With r²SCAN on r²SCAN+rVV10 geometries, we obtain for a surface Si atom (bonded to 4 Ni and Si, and to C of the adsorbate; 0.2 Å above the adsorbate-free surface's top heavy atom) beside reacted AlMe2Cl (split into CH3AlCl (on Ni and Si) and CH3 (on Si)) on bare NiSi(010), in the setting Pnma, whose b is the shortest axis (coverage 0.89 per nm²) (remark: the thin slab distorts; the surface is metastable, as it has a lower form; other products may be lower) a Bader effective charge of silicon in the ground state of 0.96 e and a Bader charge on core-ionised Si, counting the hole's positive charge of 0.03 e. With LAK on r²SCAN geometries, we obtain for a Zn atom (bonded to 4 O; 3.54 Å from the defect) at an O vacancy (charge 0; the missing O was bonded to 2 Ga and 1 Zn; nearest metals Ga at 1.6 Å, Ga at 1.6 Å, Zn at 2.9 Å, Zn at 3.4 Å and Zn at 3.4 Å) in non-crystalline Ga-Zn oxide of metal composition Ga:Zn = 1:2 (remark: such values missed their lab check; a learned potential made the glass; includes a lasting rearrangement of the glass) a nuclear quadrupole coupling constant C_Q of ⁶⁷Zn of 36.8 MHz.